Simulation summary

With r2SCAN+rVV10, we obtain for GeOF2 [C2/m] an atomic volume of 12.9 Å³ per atom.
Calculations on PbCaNa2F8 [Pmmm] with r2SCAN shifted to the HSE06 gap yield a direct absorption onset at α = 1 μm⁻¹ of 3.99 eV, a computed blueshift of the absorption onset from the bandgap of 0.87 eV, a direct absorption onset at α = 10 μm⁻¹ of 4.40 eV, an α_direct at λ = 589 nm of 0.00 per μm and an ideal solar cell efficiency η (thickness L = 0.5 μm, direct absorption) of 0.1 %.
With r2SCAN+U, we obtain for URb5O5 [C2/m] a real part of the dielectric constant at a wavelength of 633 nm of 2.7 and an imaginary part of the dielectric function at 633 nm of 0.65.
Calculations on Hf3Y4O12 [P-1] with r2SCAN with spin–orbit coupling yield an electronic band gap at the r2SCAN+SOC level of 5.04 eV.
With r2SCAN+rVV10, we obtain for C4H6CdClN3O3S [P-1] a density of states effective mass of holes of 5.1 m_0, a hole effective density of states (Nv) at 300 K of 2.9e+20 per cm³ and an energy offset between the first and second valence bands of 0.09 eV.
Calculations on BiGaRbH [P3m1] with r2SCAN+rVV10 yield a formation energy of -0.35 eV per atom.
With r²SCAN, we obtain for the 197Au Mössbauer effect in ZnAuLaSr [F-43m] a Mössbauer quadrupole splitting of gold of 0.00 mm/s.
With r²SCAN, we obtain for cubic Laves phase Ni2Np a mean Bader atomic volume of neptunium of 18.9 Å3 and a mean Bader atomic volume of nickel of 12.9 Å3.